Al-Zr compound AlZr (No. 187), (11-20) face, 10.8 Å thick film
functional: GGA-PBE
work function: 3.17 eV

FeCo2Ni2 (C2/m), (100) surface, 3.5 Å film
functional: GGA-PBEsol
density of states within about 0.2 eV of the Fermi level: 1.361 states/eV per atom
spin polarisation near the Fermi level: -73.72 %
largest spin moment on one atom: 2.730 μB

zinc-blende mercury selenide(110) surface, 8.9 Å thick film
functional: PBE+D3(BJ)
electron affinity: 4.77 eV

HfTiO4 (P21/m), (010) surface, 7.3 Å film
functional: WC
electron affinity: 3.95 eV

Si2CGe (P3m1), P substituting for Ge (site 2 of 3), 1 in 9
functional: LDA
density of states within about 0.4 eV of the Fermi level: 0.199 states/eV per atom

YAl2N3 (yttrium aluminum nitride) (No. 36), neutral Vac(N) center (5-fold site), 36 atoms per supercell
functional: GGA-PBEsol
remark: doubtful
net spin moment of the cell: 0.333 μB
largest spin moment on one atom: 0.028 μB

InSb3Te6 (No. 8), neutral Vac(Sb) center (site 3 of 3), 30-atom cell, chemical potentials of the pure elements
functional: PBE+D3(BJ)
defect formation energy: 1.62 eV

AlH3 (Pnnm), (010) surface, 3.7 Å film
functional: GGA-PBE
electron affinity: 2.94 eV